compound & symmetry & functional & result \\
\hline
cesium silver chloride Cs2AgCl4 & Cmce, no. 64 & HSEsol & calculated minimum direct energy gap 1.35 eV; ρ 3.77 g/cm³; formation energy with respect to competing phases -4 meV/atom \\
YNi3Pt2 & P6/mmm & r²SCAN & formation energy -0.6 eV atom⁻¹ \\
calcium zinc aluminum nitride Ca2ZnAl2N4 & P6_3/mmc, no. 194 & HSE & calculated energy gap 2.0 eV \\
intermetallic RbAu & Fm-3m, no. 225 & r2SCAN+rVV10 & formation energy -0.1 eV atom⁻¹ \\